First-principles data

compound & symmetry & system & method & remark & result \\
\hline
(11$\bar{2}$0) AlCoRh surface & P3m1, trigonal & 6.7 Å thick & AM05 & - & total magnetic moment per atom 0.49 μB per atom \\
SnS2 & - & P substituting for S in a sheet, 1 in 24 & hybrid DFT (HSE06) & doubtful & IP 7.01 eV \\
InN$_4$Sc$_2$Y & I$\bar{4}$m2, tetragonal & V$_{Sc}^{0}$ (site 2 of 2), periodic cell with 32 atoms & DFT-PBE & doubtful: the moment doesn't fit the electron count, so bands are partly filled on this k-mesh & total magnetization of the cell 1.476 Bohr magnetons; largest on-site spin moment 0.140 Bohr magnetons \\
(110) Ru$_2$TaV surface & P4/mmm, tetragonal & 8.3 Å thick & PET-OMat-S (machine-learned potential) & - & surface energy per unit area 2.59 J/m² \\
MnSb (manganese antimonide) & P6$_3$/mmc, hexagonal & (10$\bar{1}$0) slab, 10.3 Å thick & vdW-DF2 & - & electronic density of states near the Fermi level (within about 0.2 eV) 0.586 states/eV per atom; electron spin polarization in an energy window around E$_F$ 5.06 %; largest on-site spin moment 3.446 Bohr magnetons \\
manganosite (manganese(II) oxide) & - & (001) slab, 8.7 Å thick & DFT-PBEsol & not the ground state & surface energy per unit area 0.62 J/m² \\
(100) N$_2$VW surface & Imm2, orthorhombic & 7.0 Å thick & PET-OMAD-S (machine-learned potential) & - & surface energy per unit area 2.89 J/m² \\
ordered BiSbSe$_{0.5}$S$_{0.5}$Te$_2$ & Cm, monoclinic & - & MACE-MPA-0+D3(BJ) (machine-learned potential) & - & volume per atom 30.2 Å^3/atom \\
Al$_4$As$_6$GaIn & P2, monoclinic & In$_{i}^{0}$, 24-atom cell, μ$_i$ = μ$_i$(pure element) & WC & doubtful: it includes the strain energy of another functional's geometry & E$_f$ 2.89 eV \\
(010) ordered Zr$_{0.5}$Ti$_{0.5}$Si surface & Pmn2$_1$, orthorhombic & 20.3 Å thick & DFT-PBE & - & surface energy per unit area 2.42 J/m² \\
(001) C$_3$Si$_2$ surface & C2/m, monoclinic & 16.9 Å thick & DFT (LDA) & doubtful: it includes the strain energy of another functional's geometry & surface energy per unit area 1.71 J/m² \\
CoNiSi$_4$ & R$\bar{3}$m, rhombohedral & Co$_{Ni}^{0}$, 24-atom cell, μ$_i$ = μ$_i$(pure element) & MACE-MPA-0 (machine-learned potential) & - & E$_f$ -0.39 eV \\